First-principles data

Task: estimate the DFT (r2SCAN) result for Cr23C6 [#225].
Answer: K0 74 GPa

Task: estimate the DFT (r2SCAN) result for La3IrSi2 [#62].
Answer: K0 62 GPa